- TiTaN₂ (R3̄m, No. 166): r²SCAN net magnetic moment μ 0.00 μB/atom
- NdCuAg (C2/m, No. 12): r²SCAN (remark: 4f moments left out) net magnetic moment μ 0.00 μB/atom
- Ba₄SiBr₄ (C2/m, No. 12): HSE net magnetic moment μ 0.00 μB/atom
- HfTi2 (P6/mmm): r²SCAN net magnetic moment μ 0.00 μB/atom
- La4Sb3 (I-43d): r²SCAN+rVV10 net magnetic moment μ 0.00 μB/atom
- MnP-type WP (Pnma): GGA-PBEsol net magnetic moment μ 0.00 μB/atom
- Hf₂MoAl₃ (Cmcm, No. 63): r²SCAN net magnetic moment μ 0.00 μB/atom
- Tb₂SbO₂ (I4/mmm, No. 139): r²SCAN (remark: 4f moments left out) net magnetic moment μ 0.00 μB/atom
- Ba₂IrGa (R3m, No. 160): r²SCAN+rVV10 (remark: the magnetic order is undecided) net magnetic moment μ 0.10 μB/atom
- Cd3ZnTe4 (P-43m): HSEsol net magnetic moment μ 0.00 μB/atom
- Lu₂O₂S (P3̄m1, No. 164): r²SCAN net magnetic moment μ 0.00 μB/atom
- Sc₅Zn₂Sb (I4/mcm, No. 140): r²SCAN net magnetic moment μ 0.00 μB/atom